Computed values

Crystal	Symmetry	System	Functional	Remark	Result
HfNbPd	P4/nmm, no. 129	-	r2SCAN	-	D(E) averaged from about 0.2 eV below to about 0.2 eV above EF 0.728 states/eV per atom
Ba6Ga2O	P2_1/c, no. 14	La_{Ba} center (site 1 of 3), on 1 of 24 sublattice sites	r2SCAN	-	lattice parameter a 7.750 angstrom; lattice parameter b 8.151 angstrom; lattice parameter c 13.38 angstrom; mean nearest-neighbor distance dNN of the dopant site 2.273 angstrom; lattice volume change on a per-atom basis -1.406 %
CaPS3	-	neutral V_{Ca} center in a sheet, 40 atoms/cell	HISS	doubtful	ionization potential 7.54 eV
YSc2H3I6	Cm	-	r²SCAN+D3(BJ)	-	harmonic average of the effective mass of holes over crystal directions 1.249 m₀; Voigt–Reuss–Hill shear modulus 15.80 GPa; E_Hill 39.82 GPa; mixing energy relative to ScHI2 and YHI2 in the R3m structure 8.185 meV/atom; Hill-averaged Poisson ratio 0.260
MnCuZn6	P4/mmm, no. 123	-	PBEsol	-	D(E) averaged from about 0.4 eV below to about 0.4 eV above EF 0.379 states/eV per atom; spin polarization near EF -27.07 %; highest spin moment of any atom 2.994 Bohr magnetons
ordered AlP0.8Sb0.2	I-4, no. 82	-	PBEsol	without LO-TO splitting	maximum zone-center phonon frequency (no LO-TO splitting) 425 cm⁻¹
Ti3Pd4In2	P-3m1, no. 164	(10-10)-oriented surface, 15.4 Å slab	PBEsol	-	magnetization M 0.09 Bohr magnetons per atom
TlGeSbBr6	P312, no. 149	(11-20)-oriented surface, 7.1 Å slab	HISS	doubtful: the cells may differ in a second way, such as a distortion that only some of them made, so their differences needn't come from the stated change	calculated bandgap 3.59 eV